Simulation summary

Crystal	System	Functional	Result
ZrS2 (zirconium disulphide)	nanosheet	PET-MAD-S 1.6 (machine-learned potential)	mean in-plane Young's modulus of the sheet 73.86 N/m
BSb (boron antimonide)	nanosheet	r2SCAN+D3(BJ)	mean in-plane Young's modulus of the sheet 93.18 N/m
ZrSn3S7Se	sheet	PBE	mean in-plane Young's modulus of the sheet 55.55 N/m
VTe2 (vanadium(IV) telluride)	nanosheet	PBEsol	mean in-plane Young's modulus of the sheet 49.75 N/m; largest spin moment on one atom 0.282 μB
PtS2 (platinum disulphide)	nanosheet	GFN1-xTB (tight binding)	mean in-plane Young's modulus of the sheet 50.76 N/m
MoS2 (moly disulfide)	nanosheet	r2SCAN	mean in-plane Young's modulus of the sheet 130.3 N/m
InSbTe3	nanosheet	PBEsol	mean in-plane Young's modulus of the sheet 50.31 N/m
Bi2SeTe2	nanosheet	PET-OMAD-S (machine-learned potential)	mean in-plane Young's modulus of the sheet 47.18 N/m
PbCl2	sheet	PBE	mean in-plane Young's modulus of the sheet 16.20 N/m
ordered W0.5Mo0.5Se2	nanosheet	PET-MAD-S 1.6+D3(BJ) (machine-learned potential)	mean in-plane Young's modulus of the sheet 110.6 N/m
Sn2GeSe6	nanosheet	PET-OMat-S (machine-learned potential)	mean in-plane Young's modulus of the sheet 51.71 N/m
LiAlBr4 (lithium aluminum tetrabromide)	nanosheet	PET-OMAD-S (machine-learned potential)	mean in-plane Young's modulus of the sheet 27.66 N/m
GaS (gallium monosulfide)	nanosheet	LDA	mean in-plane Young's modulus of the sheet 86.54 N/m
Cu2SO4	sheet	PBE	mean in-plane Young's modulus of the sheet 31.32 N/m
Ta2SiSe2	sheet	PET-OMAD-S (machine-learned potential)	mean in-plane Young's modulus of the sheet 69.09 N/m
ordered MoSe1.5Te0.5	nanosheet	PET-OMat-S (machine-learned potential)	mean in-plane Young's modulus of the sheet 85.71 N/m
InSe (indium(II) selenide)	nanosheet	SevenNet-0 (machine-learned potential)	mean in-plane Young's modulus of the sheet 33.41 N/m
Sb2SeTe2	nanosheet	PET-MAD-S 1.6 (machine-learned potential)	mean in-plane Young's modulus of the sheet 52.93 N/m
RbF (rubidium fluoride)	nanosheet	r2SCAN	mean in-plane Young's modulus of the sheet 30.54 N/m
MoSe2 (molybdenum(IV) selenide)	nanosheet	PBEsol	mean in-plane Young's modulus of the sheet 114.3 N/m
InS (indium(II) sulfide)	nanosheet	PET-MAD-S 1.6 (machine-learned potential)	mean in-plane Young's modulus of the sheet 56.14 N/m
Bi2Se2Te	sheet	PET-OMat-S (machine-learned potential)	mean in-plane Young's modulus of the sheet 44.33 N/m
WTe2 (tungsten(IV) telluride)	nanosheet	MACE-MPA-0 (machine-learned potential)	mean in-plane Young's modulus of the sheet 98.35 N/m
ScSbSe2Te	nanosheet	PBEsol	mean in-plane Young's modulus of the sheet 66.21 N/m
ordered PbS0.5Se0.5	nanosheet	PBE	mean in-plane Young's modulus of the sheet 36.09 N/m
HfSSe	nanosheet	r2SCAN	mean in-plane Young's modulus of the sheet 79.65 N/m
InBiPBr	sheet	PBEsol	mean in-plane Young's modulus of the sheet 42.85 N/m
MoSSe	nanosheet	PBE	mean in-plane Young's modulus of the sheet 113.3 N/m
MoTe2 (molybdenum(IV) telluride)	nanosheet	PBEsol	mean in-plane Young's modulus of the sheet 87.56 N/m
GeSc2Se2Te2	nanosheet	PET-OMAD-S (machine-learned potential)	mean in-plane Young's modulus of the sheet 94.25 N/m
Bi2Te3 (dibismuth tritelluride)	nanosheet	PBE	mean in-plane Young's modulus of the sheet 49.83 N/m
CuBr	sheet	PBEsol	mean in-plane Young's modulus of the sheet 26.42 N/m